Simulation summary

## F at an interstitial site in amorphous In-Zn oxide (In:Zn = 5:1 at. ratio), fluoride site at q = -1, F–In bond lengths 2.19, 2.25 and 2.34 Å, E<sub>F</sub> at the CBM, referenced to ½F<sub>2</sub>
HSE06 results
remark: a learned potential made the glass; not checked against measurements; one site in one model
charged-state formation energy (q = -1): -2.60 eV

## the Ru adatom on hcp Ru(0001), ideal cut
PBEsol results
remark: not checked against measurements
formation energy referenced to the bulk: 1.50 eV

## CH2NH2 adsorbed on Al/Ni-terminated NiAl(110)
RPBE//rev-vdW-DF2 results
remark: the same calculation in rev-vdW-DF2 missed its lab check
ΔE<sub>form</sub> with CH<sub>4</sub>, NH<sub>3</sub> and H<sub>2</sub> gases as the energy reference: 1.70 eV

## MoHF5 adsorbed on Mo(110)
optB88-vdW//rev-vdW-DF2 results
remark: the same calculation in rev-vdW-DF2 missed its lab check; some starts fell apart, so it may be short-lived
formation energy E<sub>f</sub> with respect to solid molybdenum and gaseous HF and H<sub>2</sub>: -4.92 eV